DFT-r2SCAN run on WGeSi [Fdd2] finished: V/N = 14.2 Å³ per atom